- Sc₂Ge₂O₇ (space group C2/m, No. 12), under an applied pressure of 9 GPa: MACE-MPA-0+D3(BJ) (machine-learned potential) G_Hill 50.98 GPa, E_VRH 139.5 GPa, ν_H 0.368, polycrystalline longitudinal sound velocity 7.460 km/s, transverse elastic wave velocity in the polycrystal 3.410 km/s, Debye temperature from elastic wave velocities 500.4 K
- LuCoGaO₄ (space group Cm, No. 8): DFT (PBEsol) atomic volume 11.8 Å^3/atom